Calculated properties

When the first transition state in the aqueous cleavage of the Si-N bond of Si(NH2)2-NH in the ring Si(NH2)2NH(SiH2NH)3 (a cluster model of silicon nitride) by HF2⁻ (3 further explicit waters, etchant at 1 mol/L, associative path; at this point: Si-F forms) is calculated with B3LYP-D4/C-PCM, the Si–N distance to the leaving group is 1.712 angstrom, the imaginary frequency magnitude is 142 cm^-1, the length of the forming Si–F bond is 2.414 angstrom and the angle between the forming bond and the leaving-group bond is 79 degrees.
We ran r²SCAN+rVV10//rev-vdW-DF2 on HCOOH adsorbed on Ru(10-15) already carrying 8.9 CO adsorbates per square nanometre (A = 1.35 nm²) (remark: the same calculation in rev-vdW-DF2 missed its lab check on clean surfaces; the layer rearranges into a higher form than its reference, and a lower one may exist; an adsorbed state may be short-lived; the search may have missed a lower arrangement of the layer) and found that its shift in adsorption energy vs. the clean surface (positive if weaker) is 0.35 eV.
When the etch step *Al + *OH + HI(g) → *Al-I + H2O(g) (HI turning OH into H2O) on amorphous Al2O3 surface with 7.2 OH nm⁻² (cell area 1.11 nm²) is calculated with r²SCAN+rVV10 (remark: one patch of a glass that a learned potential made; other bonds change too; the saddle covers only a later part of the step; the surface is metastable, as it has a lower form), the r(Al-I) at the TS, bond formed is 3.16 angstrom, the r(O-H) at the TS, bond formed is 0.98 angstrom, the I-H separation at the saddle point (bond broken in the reaction) is 2.51 angstrom, the O-Al separation at the saddle point (bond broken in the reaction) is 1.87 angstrom and the lower bound on the imaginary-mode wavenumber of the transition state is 18 cm^-1.
When the reaction SiF* → F* + Si* on Si-terminated tetragonal WSi2(112) precovered with 12.1 O per nm² (A = 1.24 nm²) is calculated with rev-vdW-DF2 (remark: this method missed its lab check on clean surfaces' barriers; the surface itself rearranges; the layer rearranges into a higher form than its reference, and a lower one may exist; may include a further rebuilding of the surface), the reverse Ea relative to isolated adsorbed products is 1.18 eV and the change in apparent activation energy relative to the clean surface, both measured from the gas phase is 0.40 eV.
When Pb on Zr's site in monoclinic ZrO2 [P21/c] (net spin 1 μB at charge -1 and 0 μB at charge -2) is calculated with r2SCAN meta-GGA (remark: one charge is never the lowest (negative U); the host also self-traps holes; such barriers missed their lab check, and real ones can be far lower), the classical barrier for hole capture at charge state -2 (configuration-coordinate diagram) is 0.63 eV and the activation barrier for capture of a hole at charge -2, Marcus model is 0.49 eV.
When Au migration by the vacancy mechanism in OsAl [Pm-3m] (on Al's site, paired with a vacancy of Al) is calculated with optB86b-vdW on r²SCAN geometries (remark: the same calculation in r2SCAN missed its lab check; a lower, disordered structure isn't counted; an upper bound), the activation energy for diffusion with a frozen-in vacancy concentration is 3.42 eV.
When sulfur incorporated on the nitrogen sublattice next to lithium incorporated on the gallium sublattice in wurtzite GaN [P6_3mc] (charge +1, spin 1, about Cs symmetry, nucleus: N with 3 Ga at 1.94 to 1.98 Å and 1 Li at 2.12 Å, with the most spin, mean of 2 alike) is calculated with r²SCAN on HSE06 geometries, the e²Qq/h (¹⁴N) is 3.46 MHz and the spin density integrated over the atom's Voronoi cell is 0.683 electrons.
When an oxygen interstitial next to an interstitial hydrogen atom in bixbyite In2O3 (N↑ − N↓ equivalent to 1 μB at q = +2 and 0 μB at q = +1, higher-lying local minimum at q = +2) is calculated with DD-r²SCAN (remark: the pair isn't bound at some charges; such values missed their lab check), the effective harmonic phonon energy of the q = +2 potential energy curve in the +2/+1 configuration coordinate diagram is 34 meV, the Franck–Condon shift dFC in charge state +1, from the geometry of charge state +2 is 1.66 eV, the Huang–Rhys factor for lattice relaxation after the charge-state change +2 → +1, evaluated in charge state +1 is 37, the effective harmonic phonon energy of the q = +1 potential energy curve in the +2/+1 configuration coordinate diagram is 42 meV and the emission FWHM at 0 K for electron capture in charge state +2 is 0.55 eV.
We ran ωB97M-V/C-PCM//B3LYP-D4 on the conversion of S(O)2(OH)(OOH) and SiH2(OH)(SbH2) to H2SO4 and SiH2(OH)(OSbH2) in an aqueous medium (un-ionized molecules at 1 M in pure water, without explicit solvation) (remark: checked against only a few measurements) and found that its change in Gibbs energy on reaction at 25 °C is -436.5 kJ/mol.
We ran PBEsol on HSE06 geometries on niobium incorporated on the hafnium sublattice next to nitrogen incorporated on the oxygen sublattice in monoclinic HfO2 [P2_1/c] (charge +1, spin 1/2, on the O site with 3 Hf at a mean 2.08 Å, about C1 symmetry, nucleus: Nb with 6 O at 1.92 to 2.20 Å and 1 N at 2.01 Å, part of the defect, 2.01 Å from the atom with the most spin) (remark: this charge is never the stable one) and found that its spin density integrated over the atom's Voronoi cell is -0.016 electrons.
When the Ru adatom on pseudomorphic 2 ML Rh/Cu(111) is calculated with r²SCAN+rVV10 (remark: a lower site may have been missed; the adatom is metastable, as it's lower once it enters or rearranges the surface; the adatom is partly embedded, or the surface buckles under it; probably depends on the cell's size; functionals disagree on its spin; the slab's magnetism may be an artefact; the added element's arrangement is assumed), the shortest distance to an Rh atom at the most stable adsorption site is 2.46 angstrom, the Δz from the clean surface's topmost atom, at the most stable binding site is 1.04 angstrom, the Bader charge q in the most favorable site is 0.20 e and the Hirshfeld spin moment (absolute value) of the adsorbed atom at its global-minimum adsorption site is 1.48 μB.
We ran r²SCAN with semicore states on an O atom (bonded to 1 Ga and 3 Zn at 1.84 to 2.14 Å) in amorphous gallium zinc oxide with an atomic Ga:Zn ratio of 1:2 (sample 7, generated by quenching, no defect introduced) (remark: such values missed their lab check; a learned potential made the glass; the sign means little, as η is near 1) and found that its ¹⁷O quadrupolar coupling constant C_Q is 3.81 MHz.